First-principles data

* triclinic Ba2N2At in P-1, #2, substitutional La on the Ba site, 1 in 12: r²SCAN density of states within about 0.4 eV of the Fermi level 0.359 states/eV per atom
* Ni3Si in Pm-3m, Au substituting for Si, 1 in 8: PBEsol+DMFT largest lasting moment of a d shell in the paramagnet 0.110 μB, largest instantaneous moment of a d shell 1.006 μB